Simulation summary

Task: estimate the PBEsol result for TaVO5 [C2/m] (remark: doubtful: the gap is so narrow that the bands may be crossed or inverted).
Answer: computed band gap Eg 0.08 eV

Task: estimate the PBE result for NaLiClBr [R3m] (at a pressure of 1.5 GPa).
Answer: computed band gap Eg 4.66 eV

Task: estimate the PBE+D4 result for NaCu7O4 [C2/m].
Answer: computed band gap Eg 0.90 eV

Task: estimate the HSE06@PBE result for InGaAlP3 [P3m1] ((0001) biaxial strain, ε∥ = +2%, ε⊥ = 0).
Answer: computed band gap Eg 1.72 eV